Within MACE-MPA-0 (machine-learned potential), Hᵢ× in Al₂Ti in Pmmn (24-atom cell, Al-rich) is found to have an energy of formation of -0.63 eV.
Within r2SCAN+SOC, a neutral Mg vacancy in BaMg2LaCo in P4/mmm (30-atom cell, from the pure elements) (remark: doubtful: it includes the strain energy of another functional's geometry) is found to have an energy of formation of 1.35 eV.
Within HSE06+D3(BJ), v_Te× (site 1 of 4) in S₃SeSn₄Te₄ in P3m1 (36-atom cell, from the pure elements) (remark: doubtful: it includes the strain energy of another functional's geometry) is found to have an energy of formation of 0.52 eV.
V_Mg× in Ba₃CaMg in Cmcm (30-atom cell, from the pure elements) was studied in DFT (PBEsol), where its energy of formation equals 0.88 eV.
Within hybrid DFT (HSE06), Hᵢ× in Ge₅Sn in P2₁ (24-atom cell, Sn-rich) (remark: doubtful: it includes the strain energy of another functional's geometry) is found to have an energy of formation of 0.90 eV.
V_Sc× (next to 3 Se and 3 Te) in SbScSe₂Te in P1 (40-atom cell, from the pure elements) was studied in DFT-LDA (remark: doubtful: it includes the strain energy of another functional's geometry), where its energy of formation equals 5.29 eV.
Within MACE-MPA-0 (machine-learned potential), Cᵢ× in BaInPt₂Sn in P-1 (30-atom cell, from the pure elements) is found to have an energy of formation of 2.24 eV.
Within DFT (PBEsol), Zn_Mg× in MgO₃Zn₂ in Pmn2₁ (48-atom cell, from the pure elements) is found to have an energy of formation of 2.32 eV.
Te_Mo× (next to 1 S, 3 Se and 2 Te) in Mo₄S₂Se₅Te in Pm (24-atom cell, from the pure elements) was studied in vdW-DF3-opt2 (remark: doubtful: it includes the strain energy of another functional's geometry), where its energy of formation equals 4.91 eV.
V_Tl× in thallium(I) astatide (TlAt) in Fm-3m (32-atom cell, Tl-rich) was studied in DFT (r2SCAN) (remark: doubtful), where its energy of formation equals 1.73 eV.
A neutral S vacancy (site 6 of 7) in MgCd2Zn4S7 in Cm (28-atom cell, from the pure elements) was studied in DFT (r2SCAN), where its energy of formation equals 3.22 eV.
Within r2SCAN+SOC, v_Pt× in B₂CaPdPt₆Sr₂ in P-1 (36-atom cell, from the pure elements) (remark: doubtful: it includes the strain energy of another functional's geometry) is found to have an energy of formation of 2.29 eV.
Cd_La× in CdLaPd in P31m (27-atom cell, from the pure elements) was studied in DFT (r2SCAN), where its energy of formation equals 1.59 eV.
Within DFT (PBEsol), Pd_Au× in AuPd₂RhSc₄ in R-3m (32-atom cell, from the pure elements) is found to have an energy of formation of -0.11 eV.
Neutral vanadium on the Ge site (site 1 of 2) in Ge₃RuV₁₂ in Pmmm (32-atom cell, from the pure elements) was studied in vdW-DF-C09 (remark: doubtful: it includes the strain energy of another functional's geometry), where its energy of formation equals 1.30 eV.
Within DFT (r2SCAN), v_Cd× (site 4 of 6) in Cd₃STe₂ in P3m1 (48-atom cell, from the pure elements) (remark: doubtful) is found to have an energy of formation of 2.45 eV.
A neutral P-on-Se antisite (site 1 of 2) in Y8PSe4S3 in R-3m (32-atom cell, from the pure elements) was studied in hybrid DFT (HSE06) (remark: doubtful: it includes the strain energy of another functional's geometry), where its energy of formation equals 0.21 eV.
Within mBEEF, v_O× (site 2 of 3) in BaBr₂O₆ in C2/c (36-atom cell, from the pure elements) (remark: doubtful: it includes the strain energy of another functional's geometry) is found to have an energy of formation of 0.91 eV.
Within GAM, Geᵢ× in Ge₁₁Si in P1 (36-atom cell, Ge-rich) (remark: doubtful: it includes the strain energy of another functional's geometry) is found to have an energy of formation of 4.10 eV.
Within DFT (PBEsol), Zr_Cu× in Cu₄ZnZr in F-43m (24-atom cell, from the pure elements) is found to have an energy of formation of 2.15 eV.
Within optB88-vdW, a neutral Sb vacancy (site 4 of 4) in Ga2AsSb in P1 (48-atom cell, from the pure elements) (remark: doubtful: it includes the strain energy of another functional's geometry) is found to have an energy of formation of 1.34 eV.
Within SOGGA, v_Si× (site 3 of 8) in CGeSi₂ in Cm (48-atom cell, from the pure elements) (remark: doubtful: it includes the strain energy of another functional's geometry) is found to have an energy of formation of -1.50 eV.
Within DFT (r2SCAN), a neutral Fe vacancy (next to 4 Fe and 8 Pd) in Fe3Pd5 in Cmmm (32-atom cell, Pd-rich) is found to have an energy of formation of 0.83 eV.
V_Mo× in Mo₂TaW in P4/mmm (32-atom cell, from the pure elements) was studied in OFR2 (remark: doubtful: it includes the strain energy of another functional's geometry), where its energy of formation equals 3.87 eV.
A neutral Mn-on-Sn antisite in ZnMn2SnO6 in R3 (40-atom cell, from the pure elements) was studied in hybrid DFT (HSE06) (remark: doubtful: it includes the strain energy of another functional's geometry), where its energy of formation equals -0.24 eV.
Within DFT (r2SCAN), a neutral La vacancy in SrLaCoH6 in F-43m (36-atom cell, from the pure elements) (remark: doubtful) is found to have an energy of formation of 2.54 eV.
Within DFT-LDA, v_Cl× in Al₂ClITe₂ in Cm (36-atom cell, from the pure elements) (remark: doubtful: it includes the strain energy of another functional's geometry) is found to have an energy of formation of 3.52 eV.
Within DFT (r2SCAN), v_Se× (next to 2 Hg and 2 Zn) in HgSeTeZn in P1 (32-atom cell, from the pure elements) is found to have an energy of formation of 2.16 eV.
A neutral Cu vacancy (site 2 of 4) in AgCu8In3 in P3m1 (36-atom cell, from the pure elements) was studied in DFT (PBEsol), where its energy of formation equals 0.65 eV.
Va_V× in Ba₂O₅V₂ in P4/mmm (36-atom cell, from the pure elements) was studied in hybrid DFT (HSE06) (remark: doubtful: it includes the strain energy of another functional's geometry), where its energy of formation equals -6.16 eV.
V_Pt× in PtSiY₂ in Amm2 (24-atom cell, from the pure elements) was studied in DFT (PBEsol), where its energy of formation equals 2.72 eV.
V_Al× (next to 4 Al, 4 Nb and 4 Ni) in Al₄MoNbNi₂ in P-4m2 (32-atom cell, from the pure elements) was studied in DFT (PBEsol), where its energy of formation equals 2.17 eV.